Task: estimate the rSCAN result for MgCdPbZnSe4 (space group I-4) (remark: doubtful: it includes the strain energy of another functional's geometry).
Answer: mixing energy relative to Mg2PbZnSe4 and Cd2PbZnSe4 in the I-42m structure 0.304 meV per atom